Computed values

Calculations on AlSrB₂O₆ (R3̄) with AM05 yield a density of states within about 0.2 eV of the Fermi level of 0.968 states/eV per atom.
Calculations on Zn₃Au₅ (P4/mmm) ((001) in-plane biaxial strain of +1.5%) with r2SCAN+D4 yield a volume of 16.1 Å³ per atom.
With HSE06, we obtain for Al₆CuAg₂ (Immm) a formation energy of -0.05 eV per atom.
With r2SCAN, we obtain for Al₃GaMg₂O₈ (R3m) ((101̄0) in-plane biaxial strain of +2.4%) a calculated smallest direct gap of 3.805 eV.
Calculations on HfCsSb (P4/nmm) with SevenNet-l3i5 (machine-learned potential) yield a lowest optical phonon at the zone centre (negative if imaginary) of 29.90 cm⁻¹.
Calculations on Cd₇S₂Se₂Te₃ (C2/m) with r2SCAN yield a volume of 24.5 Å³ per atom.
With r2SCAN, we obtain for CuZn₃O₄ (P4̄3m) a spin polarisation near the Fermi level of -99.70 % and a largest spin moment on one atom of 0.584 μB.
With PBEsol, we obtain for In₄B₃P₇ (Imm2) (3 GPa) a volume of 17.8 Å³ per atom.